Simulation summary

## monoclinic La3Pt2Cu4 (space group C2/m)
r2SCAN meta-GGA results
EFG tensor eigenvalue V_zz for Pt: 24.3 ×10²¹ V/m²
η_Q(Pt): 0.66

## tetragonal Ba2SrZn (space group P4/mmm)
r2SCAN meta-GGA results
EFG tensor eigenvalue V_zz for Zn: 1.21 ×10²¹ V/m²
Zn quadrupolar coupling constant C_Q (absolute value): 3.58 MHz
highest Zn NQR frequency: 1.07 MHz

## MnPd9Pt2 (space group P4/mmm)
r2SCAN meta-GGA results
EFG tensor eigenvalue V_zz for Pt: -1.36 ×10²¹ V/m²
η_Q(Pt): 0.00

## hexagonal FeRh6Pt (space group P-6m2)
r2SCAN meta-GGA results
EFG tensor eigenvalue V_zz for Pt: -0.70 ×10²¹ V/m²
η_Q(Pt): 0.38

## monoclinic Na4IrSbO6 (space group C2)
r2SCAN meta-GGA results
EFG tensor eigenvalue V_zz for Ir: 0.74 ×10²¹ V/m²
η_Q(Ir): 0.03
Ir quadrupolar coupling constant C_Q (absolute value): 14.5 MHz
highest Ir NQR frequency: 7.26 MHz

## orthorhombic Ba6IrPd2 (space group Pnnm)
r2SCAN meta-GGA results
EFG tensor eigenvalue V_zz for Ir: 4.58 ×10²¹ V/m²
η_Q(Ir): 0.24
Ir quadrupolar coupling constant C_Q (absolute value): 90.5 MHz
highest Ir NQR frequency: 45.7 MHz
EFG tensor eigenvalue V_zz for Pd: -0.83 ×10²¹ V/m²
η_Q(Pd): 0.49

## orthorhombic Sc5Pt2 (space group Ibam)
r2SCAN meta-GGA results
EFG tensor eigenvalue V_zz for Pt: 20.3 ×10²¹ V/m²
η_Q(Pt): 0.42

## tetragonal Na3OsH7 (space group P4_2/mnm)
r2SCAN meta-GGA results
EFG tensor eigenvalue V_zz for Os: -11.1 ×10²¹ V/m²
η_Q(Os): 0.64
Os quadrupolar coupling constant C_Q (absolute value): 231 MHz
highest Os NQR frequency: 123 MHz

## trigonal Ni2AuSe3 (space group P-3m1)
r2SCAN meta-GGA results
EFG tensor eigenvalue V_zz for Au: -7.02 ×10²¹ V/m²
η_Q(Au): 0.00
Au quadrupolar coupling constant C_Q (absolute value): 92.8 MHz
highest Au NQR frequency: 46.4 MHz

## orthorhombic TiIrSi (space group Pnma)
r2SCAN meta-GGA results
EFG tensor eigenvalue V_zz for Ir: -8.02 ×10²¹ V/m²
η_Q(Ir): 0.48

## CsRbAuSb (space group P21/m)
r2SCAN+rVV10 results
EFG tensor eigenvalue V_zz for Au: -51.9 ×10²¹ V/m²
η_Q(Au): 0.13
Au quadrupolar coupling constant C_Q (absolute value): 686 MHz
highest Au NQR frequency: 344 MHz

## rhombohedral LaIrZn2 (space group R3m)
r2SCAN meta-GGA results
EFG tensor eigenvalue V_zz for Ir: 25.7 ×10²¹ V/m²
η_Q(Ir): 0.00

## tetragonal Ir2FeSi (space group P4/mmm)
r2SCAN meta-GGA results
EFG tensor eigenvalue V_zz for Si: -1.37 ×10²¹ V/m²

## La4AuTe2Se (space group P2/m)
r2SCAN+rVV10 results
EFG tensor eigenvalue V_zz for Au: -27.0 ×10²¹ V/m²
η_Q(Au): 0.77
Au quadrupolar coupling constant C_Q (absolute value): 358 MHz
highest Au NQR frequency: 196 MHz

## BaIrP (space group P213)
r2SCAN meta-GGA results
EFG tensor eigenvalue V_zz for Ir: 35.3 ×10²¹ V/m²
η_Q(Ir): 0.00

## rhombohedral TaNbAuC (space group R3m)
r2SCAN meta-GGA results
EFG tensor eigenvalue V_zz for C: 0.15 ×10²¹ V/m²

## orthorhombic SrYAuTe2S (space group Cmcm)
r2SCAN+rVV10 results
EFG tensor eigenvalue V_zz for Au: -2.82 ×10²¹ V/m²
η_Q(Au): 0.08
Au quadrupolar coupling constant C_Q (absolute value): 37.3 MHz
highest Au NQR frequency: 18.7 MHz

## monoclinic Ba12PdAu5 (space group C2/m)
r2SCAN+rVV10 results
EFG tensor eigenvalue V_zz for Pd: -0.35 ×10²¹ V/m²
η_Q(Pd): 0.06
Pd quadrupolar coupling constant C_Q (absolute value): 5.62 MHz
highest Pd NQR frequency: 1.68 MHz

## hexagonal U2OsAl3 (space group P6_3/mmc)
r2SCAN meta-GGA results
EFG tensor eigenvalue V_zz for Os: 8.18 ×10²¹ V/m²
η_Q(Os): 0.00
Os quadrupolar coupling constant C_Q (absolute value): 170 MHz
highest Os NQR frequency: 85.0 MHz

## tetragonal HgCdGeSe4 (space group I-4)
r2SCAN+rVV10 results
EFG tensor eigenvalue V_zz for Hg: 8.19 ×10²¹ V/m²
η_Q(Hg): 0.00
Hg quadrupolar coupling constant C_Q (absolute value): 76.6 MHz
highest Hg NQR frequency: 38.3 MHz

## cubic Hg3Tl (space group Pm-3m)
r2SCAN meta-GGA results
EFG tensor eigenvalue V_zz for Hg: -0.04 ×10²¹ V/m²

## monoclinic Rb2Hg2SnBr8 (space group C2/m)
r2SCAN+rVV10 results
EFG tensor eigenvalue V_zz for Hg: -45.0 ×10²¹ V/m²
η_Q(Hg): 0.16

## tetragonal MnNiIr2 (space group I-4m2)
r2SCAN meta-GGA results
EFG tensor eigenvalue V_zz for Mn: 0.32 ×10²¹ V/m²
Mn quadrupolar coupling constant C_Q (absolute value): 2.58 MHz
highest Mn NQR frequency: 0.775 MHz

## tetragonal FePd2Pt5 (space group I4/mmm)
r2SCAN meta-GGA results
EFG tensor eigenvalue V_zz for Pd: 0.11 ×10²¹ V/m²
Pd quadrupolar coupling constant C_Q (absolute value): 1.79 MHz
highest Pd NQR frequency: 0.537 MHz

## Y3Mg2Au3 (space group P63/mcm)
r2SCAN meta-GGA results
EFG tensor eigenvalue V_zz for Au: -8.33 ×10²¹ V/m²
η_Q(Au): 0.77
Au quadrupolar coupling constant C_Q (absolute value): 110 MHz

## Pd9PtSn2 (space group P4/mmm)
r2SCAN meta-GGA results
EFG tensor eigenvalue V_zz for Pt: -5.87 ×10²¹ V/m²
η_Q(Pt): 0.00

## orthorhombic AuZnIn2 (space group Amm2)
r2SCAN meta-GGA results
EFG tensor eigenvalue V_zz for Au: 13.7 ×10²¹ V/m²
η_Q(Au): 0.25
Au quadrupolar coupling constant C_Q (absolute value): 181 MHz
highest Au NQR frequency: 91.2 MHz

## monoclinic Pt2AlSi (space group P2_1/m)
r2SCAN meta-GGA results
EFG tensor eigenvalue V_zz for Pt: -25.9 ×10²¹ V/m²
η_Q(Pt): 0.27

## GdOsRhSi2 (space group I-4m2)
r2SCAN meta-GGA results
EFG tensor eigenvalue V_zz for Os: 4.96 ×10²¹ V/m²
η_Q(Os): 0.00

## tetragonal Y2Au2Al (space group P4/mbm)
r2SCAN meta-GGA results
EFG tensor eigenvalue V_zz for Au: 19.4 ×10²¹ V/m²
η_Q(Au): 0.09
Au quadrupolar coupling constant C_Q (absolute value): 256 MHz
highest Au NQR frequency: 128 MHz

## tetragonal ReRh2Pt2 (space group I4/mmm)
r2SCAN meta-GGA results
EFG tensor eigenvalue V_zz for Pt: 2.43 ×10²¹ V/m²
η_Q(Pt): 0.00

## rhombohedral Cs2Cu3IrF12 (space group R-3m)
r2SCAN+U results
EFG tensor eigenvalue V_zz for Ir: -47.1 ×10²¹ V/m²
η_Q(Ir): 0.04
Ir quadrupolar coupling constant C_Q (absolute value): 929 MHz
highest Ir NQR frequency: 465 MHz